First-principles data

Formula & Symmetry & Method & Calculated E$_{gap}$ [eV] \\
\hline
La$_4$RuIr & Cmmm & HSEsol & 0.00 \\